First-principles data

formula	symmetry	case	method	density of states N(E) averaged over approximately EF ± 0.2 eV [states/eV per atom]
ThCr2Si2-type SrCo2Si2	I4/mmm	(100) surface, 3.9 Å film	mBEEF	1.003